DFT results

Calculations on a pair of neutral Ti and Nb atoms in vacuum (lowest-energy state found, zero impact parameter, as a function of c.m. collision energy) with scalar-relativistic ωB97M-V (remark: not checked against measurements) yield a distance of closest approach at 1 eV of 1.630 angstrom, a distance of closest approach at 3 eV of 1.559 angstrom, a distance of closest approach at 10 eV of 1.423 angstrom, a distance of closest approach at 30 eV of 1.247 angstrom, a distance of closest approach at 100 eV of 1.017 angstrom and a distance of closest approach at 300 eV of 0.802 angstrom.
Calculations on the fcc iridium (111) junction containing 12.1 boron atoms per square nanometre at the interface (from the lower lead upward, close-packed rows aligned, the leads mutually twinned) with PBEsol with spin–orbit coupling + Landauer transport (remark: the same calculation in r2SCAN missed its lab check on sharp joins of pure metals; an idealized interface) yield an area-normalized resistance of 0.898 fΩ m², an average reflection probability R of 61.9 % and a specific Landauer conductance (per unit area) of 0.6894 ×10¹⁵ S/m².
With HSE06 (relaxed in HSE06), we obtain for a substitutional chlorine impurity (Cl_O) in amorphous In-Ga-Zn-O of composition In:Ga:Zn = 2:2:1 (O site, d(In–O) = 2.04, 2.06, 2.07 Å in the defect-free cell, E_F = E_CBM, chemical potentials from ½Cl₂ and ½O₂) (remark: a learned potential made the glass; not checked against measurements; one site in one model) a formation energy in charge state +1 of 2.70 eV and a formation energy in charge state -1 of 4.05 eV.
With rev-vdW-DF2 on r2SCAN+rVV10 geometries, we obtain for one He atom in Si₂N₂O glass (remark: not checked against measurements; a learned potential made the glass) an incorporation energy at the lowest-energy site (relative to the isolated gas species, negative if bound, median of 5 supercells) of 0.01 eV.